At the r2SCAN level, La6Ag2In [Immm] shows a plasma frequency ω<sub>p</sub> of 1.79 eV, an rms Fermi velocity ⟨v_F²⟩^(1/2) of 1.81 ×10⁵ m/s, a ρλ of 29.8 ×10⁻¹⁶ Ω m², a min. plasma freq. of 1.70 eV, a maximum plasma energy ħω_p of 1.84 eV and a resistivity–mean free path product along the best axis of 28.2 ×10⁻¹⁶ Ω m².